Simulation summary

Mo atom at the [1-210]-axis symmetric tilt grain boundary on the (20-21) plane of hcp Ru, substituting for Ru 2.2 Å from the boundary plane, one solute atom per 0.72 nm² | r2SCAN (remark: this method missed its lab check) | E_seg relative to a substitutional site in bulk Ru (negative if bound) -0.06 eV